First-principles data

## Re in P6$_{3}$/mmc, #194, Al$_{\mathrm{Re}}$ defect
r²SCAN results
remark: not checked against measurements
solution energy of Al relative to bulk Al: -0.17 eV

## RuAl in Pm$\bar{3}$m, #221, Mn$_{\mathrm{Al}}$ defect
r²SCAN results
remark: not checked against measurements
solution energy of Mn relative to bulk Mn and bulk Al: 0.86 eV

## added Sc atom in a-Al$_{2}$O$_{3}$, q = +1, midgap Fermi level, mean over the most stable site in each supercell
r²SCAN results
remark: not checked against measurements; a learned potential made the glass; the glass settled further in some cells; charge or spin leaves the guest in some cells
solution energy relative to bulk Sc: -1.25 eV
dissolution energy with respect to a free Sc atom: -5.26 eV

## one extra In atom in carbon-doped silicon oxide (SiCOH) with a 1:3 methyl-to-Si ratio, q = +2, midgap Fermi level, mean over the most stable site in each supercell
r²SCAN results
remark: not checked against measurements; the glass is a bond-switching model
solution energy relative to bulk In: 4.32 eV
dissolution energy with respect to a free In atom: 1.92 eV

## HfAl$_{2}$O$_{5}$ (amorphous), one He atom, min.-energy site, 1 cell, d(center–nearest atom) = 2.44 Å in pristine glass, min. contact d(He···O) = 2.51 Å
PBE0-D3(BJ) on r²SCAN+rVV10 geometries results
remark: not checked against measurements; a learned potential made the glass
E$_{sol}$ (vs. free gas, < 0 if bound): 0.14 eV

## TiSi2 in Cmcm, O trapped at a vacancy of Ti, O next to 3 Si, including the vacancy's formation, O taken from O2 gas, removed Ti referred to the pure element
PBEsol on rescaled r²SCAN geometries results
remark: not checked against measurements
solution energy without ZPE correction: 1.20 eV
solution energy with zero-point vibrational energy (ZPVE) evaluated at the r2SCAN level: 1.24 eV

## added Rh atom in a-Ru$_{50}$Zr$_{50}$, largest interstitial voids as initial sites, relaxed, arithmetic mean over sites
r²SCAN results
remark: not checked against measurements; a learned potential made the glass
solution energy relative to bulk Rh: -0.73 eV
E$_{sol}$ at the TS of the minimum-barrier hop (vs. bulk Rh): 0.32 eV

## W in Im$\bar{3}$m, #229, He–vacancy complex, He adjacent to 14 W, incl. vacancy formation, μ_He from He(g)
r²SCAN+rVV10 on rescaled r²SCAN geometries results
remark: not checked against measurements
solution energy without ZPE correction: 5.32 eV
solution energy with zero-point vibrational energy (ZPVE) evaluated at the r2SCAN level: 5.41 eV